Calculated properties

Q: What does rev-vdW-DF2//r²SCAN+rVV10 give for the reaction Ta(NMe2)5 → C10H29N5Ta* + H* (by C-H scission; Ta(NMe2)5 = pentakis(dimethylamido)tantalum) at a full inhibitor layer of acetylacetone (enol) (bound by Hacac → C5H7O2* + ½ H2; 2.5 per nm²) on bare ruthenium(0001) (in-plane cell area 1.57 nm²) (remark: not checked against measurements)?
A: The transition-state energy relative to the separated reactants is 0.40 eV, the activation energy E_a referenced to the adsorbed state is 1.31 eV and the change in transition-state energy on inhibition, inhibited minus uninhibited, most favourable site on each surface is 1.86 eV.

Q: What does r²SCAN+rVV10 give for the reaction O-H* + MoCl5 → O-MoCl4* + HCl at a full inhibitor layer of CF3COOH (bound by CF3COOH + OH* → C2O2F3* + H2O; 3.4 per nm²) on amorphous SiO2 film surface with an areal OH density of 4.1/nm² (in-plane cell area 1.45 nm²) (remark: not checked against measurements; a higher saddle may lie on the way; one patch of a glass that a learned potential made; the slab has a lower form)?
A: The transition-state energy relative to the separated reactants is 1.74 eV, the activation energy E_a referenced to the adsorbed state is 2.42 eV and the change in transition-state energy on inhibition, inhibited minus uninhibited, most favourable site on each surface is 2.15 eV.

Q: What does optB88-vdW//r²SCAN+rVV10 give for the reaction [C5HF6O2]* + HfCl4 → Cl* + [C5HF6O2]HfCl3 at a full inhibitor layer of hexafluoroacetylacetone (enol) (bound by Hhfac + NH2* → C5HO2F6* + NH3; 1.7 per nm²) on amorphous Si3N4 with 4.3 NH2 and 4.3 NH per nm² (1.16 nm² cell) (remark: not checked against measurements; its edge-sharing tetrahedra may be unusually reactive; one patch of a glass that a learned potential made; the slab has a lower form)?
A: The transition-state energy relative to the separated reactants is 0.74 eV, the activation energy E_a referenced to the adsorbed state is 1.57 eV, the ΔE_rxn (separated reactants → adsorbed products) is -0.91 eV and the overall reaction energy, separated reactants to separated products is 0.13 eV.

Task: estimate the r²SCAN on r²SCAN+rVV10 geometries result for the reaction Si-C + H2 → Si-H + H-C of one molecule with one Si-C bond in non-crystalline SiCN hydrogenated to 39 at.% H (cell formula Si36N22C28H54) (average of 3 typical bonds) (remark: barely checked against measurements; the glass is a bond-switching model; probably about 0.2 eV too low, to judge by coupled cluster on molecules).
Answer: relative TS energy ΔE_TS (w.r.t. the gas-phase reactant and guest-free glass) 3.34 eV and barrier to reaction from the molecule's energetically most favourable state beside the bond 3.29 eV